- amorphous HfO2 with 6.7 OH groups/nm², Cl atom (bonded to Si; accepting an H bond from O) of intact adsorbed SiMeCl3, coverage 0.84 per nm²: PBEsol ΔSCF on r2SCAN+rVV10 geometries (remark: not checked against measurements; one small patch, and a learned potential made the glass; at best metastable, as a reacted form is lower; a bond of the surface opens) core-level Cl 2p3/2 binding-energy shift (relative to Cl bonded to Si in gaseous SiMeCl3) -1.97 eV
- pristine α-Al2O3(0001), Cl atom (bonded to In, and to Al of the surface; one of 3 alike) of intact adsorbed InCl3, coverage 0.73 per nm²: PBEsol ΔSCF on r2SCAN+rVV10 geometries (remark: not checked against measurements) Cl 2p3/2 BE shift (reference: Cl attached to In in InCl3 vapor) -0.75 eV
- clean Si(100)-p(2×2) with buckled dimers, Cl atom (in Cl3W; bonded to W) of reacted WCl5 (split into Cl3W (on Si) and 2 × Cl (on Si)), coverage 0.85 per nm²: PBEsol ΔSCF on r2SCAN+rVV10 geometries (remark: not checked against measurements; other products may be lower; less sure, as electrons probably drifted into a level that the hole pulls down) Cl 2p3/2 BE shift (reference: Cl attached to H in HCl vapor) -3.55 eV
- AlN(10-10) with one OH adsorbed at each top-layer Al site and one H at each top-layer N site, Cl atom (bonded to Mo; one of 2 alike) of intact adsorbed MoO2Cl2, coverage 1.08 per nm²: PBEsol ΔSCF on r2SCAN+rVV10 geometries (remark: not checked against measurements; the surface is metastable, as it has a lower form) Cl 2p3/2 BE shift (reference: Cl attached to Mo in MoO2Cl2 vapor) -3.11 eV